Compound & Space group & Method & Result \\
\hline
Sc3MnNi2 & P4/mmm & r²SCAN & calculated band gap 0.00 eV \\
LaAu9In2 & R-3m & r²SCAN & real part of the dielectric constant at a wavelength of 633 nm -8.4; imaginary part of the dielectric function at 633 nm 13 \\
La2AgGa3 & Fmmm & r²SCAN & E_form -0.66 eV atom⁻¹ \\
triclinic Tl₂FeSnCl₆ & P1̄ & r²SCAN+U+rVV10 & occupied Sn 5s band centre relative to the VBM -4.63 eV; Sn 5p orbital occupancy per atom 1.3; Cl 3p orbital occupancy per atom 5.5; occupied Cl 3p band centre relative to the VBM -2.84 eV \\